Calculated properties

| compound | system | theory | remark | reaction threshold energy from thermochemistry at 0 K [eV] |
|---|---|---|---|---|
| gas-phase dissociative ionization e⁻ + InCl2(NEtMe) → InCl2 + NEtMe⁺ (rearranged) + 2 e⁻ | - | PBE0-D3(BJ)//ωB97X-D3(BJ) | not checked against measurements | 7.48 |
| dissociative attachment of a free electron to AlH₂Cl (gas phase, products AlH₂⁻ and Cl) | - | B2GP-PLYP-D3(BJ)//ωB97X-D3(BJ) | not checked against measurements | 4.16 |
| gas-phase dissociative electron attachment e⁻ + SnCl3(NMe2) → SnCl2(NMe2)⁻ + Cl | - | PBE0-D3(BJ)//ωB97X-D3(BJ) | not checked against measurements | 0.21 |
| gas-phase dissociative electron attachment e⁻ + SeMe2 → SeMe + CH3⁻ | - | PBE0-D3(BJ)//ωB97X-D3(BJ) | not checked against measurements | 2.67 |
| the gas-phase dissociative ionization e⁻ + AlMe2(NiPr2) → AlMe(NiPr2) + CH3⁺ + 2 e⁻ | - | B2GP-PLYP-D3(BJ)//ωB97X-D3(BJ) | not checked against measurements | 13.25 |
| gas-phase dissociative ionization e⁻ + GaMe2(NH2) → GaMe2 + NH2⁺ + 2 e⁻ | - | PBE0-D3(BJ)//ωB97X-D3(BJ) | not checked against measurements | 14.94 |
| gas-phase dissociative electron attachment e⁻ + HfCl(OMe)2 → Hf(OMe)2⁻ + Cl | - | r2SCAN-D4//ωB97X-D3(BJ) | not checked against measurements | 5.13 |
| the gas-phase ion-pair formation e⁻ + HfF2(NH3) → HfF(NH3)⁺ + F⁻ + e⁻ | - | ωB97M-V//ωB97X-D3(BJ) | not checked against measurements; the spin-orbit correction may lower a closed shell slightly too much; spin-contaminated | 9.24 |
| gas-phase dissociative electron attachment e⁻ + cyclohexanone → C6H9O⁻ (SMILES O=C1[CH]CCCC1) + H | - | CCSD(T)//ωB97X-D3(BJ) | not checked against measurements | 2.35 |
| gas-phase ion-pair formation e⁻ + SiHEt3 → SiHEt2⁺ + C2H5⁻ + e⁻ | - | B2GP-PLYP-D3(BJ)//ωB97X-D3(BJ) | not checked against measurements | 10.47 |
| gas-phase dissociative electron attachment e⁻ + 1-C6H12 → CH3CH2CHCH2CHCH2 + H⁻ | parent molecule: 1-hexene | CCSD(T)//ωB97X-D3(BJ) | not checked against measurements | 3.50 |
| gas-phase dissociative electron attachment e⁻ + BCl2(NHtBu) → BCl2⁻ + NHtBu | - | PBE0-D3(BJ)//ωB97X-D3(BJ) | not checked against measurements | 4.24 |
| gas-phase dissociative electron attachment e⁻ + GeMe(CF3) → Ge(CF3)⁻ + CH3 | - | PBE0-D3(BJ)//ωB97X-D3(BJ) | not checked against measurements | 0.98 |
| the gas-phase ion-pair formation e⁻ + MoF(NH2) → MoF⁺ + NH2⁻ + e⁻ | - | CCSD(T)//ωB97X-D3(BJ) | not checked against measurements | 10.85 |
| the gas-phase dissociative ionization e⁻ + GaH2(OH) → GaH(OH)⁺ + H + 2 e⁻ | - | PBE0-D3(BJ)//ωB97X-D3(BJ) | not checked against measurements | 10.51 |
| the gas-phase dissociative electron attachment e⁻ + allyl → CH2CHCH + H⁻ | parent molecule: allyl radical | r2SCAN-D4//ωB97X-D3(BJ) | not checked against measurements | 3.80 |